First-principles data

Compound	Space group	System	Functional	Upper cut-off frequency enclosing 50% of the integrated spectral thermal conductivity κ(ω) for 100 nm grains [cm-1]	Upper cut-off frequency enclosing 90% of the integrated spectral thermal conductivity κ(ω) for 100 nm grains [cm-1]
Cd4SeS3	Pmn21	at 300 K	r2SCAN+rVV10	39	97
LaAu2(SO4)4	C2/m, monoclinic	at 300 kelvin	r2SCAN	47	215
zirconium molybdate	C2/c, monoclinic	at 600 kelvin	r2SCAN	106	693
KLi2As	Pmmn, orthorhombic	at 300 kelvin	r2SCAN	65	138